First-principles data

the reaction BH2OC(CH3)(CHC(CH3)(O))* → BHOC(CH3)(CHC(CH3)(O))* + H* on Mo(111) by harmonic transition-state theory on r2SCAN+rVV10//rev-vdW-DF2 (remark: the same calculation in rev-vdW-DF2 missed its lab check on barriers) => log10 of the rate constant of the forward reaction in s⁻¹ at 200 °C 13.0, log10 of the rate constant of the forward reaction in s⁻¹ at 300 °C 13.1, log10 of the rate constant of the forward reaction in s⁻¹ at 400 °C 13.1, common logarithm of the rate constant of the back reaction in s⁻¹ per site, at 300 °C and unit coverages 7.9, log₁₀ of the surface reaction probability per collision from the gas phase at 300 °C 0.0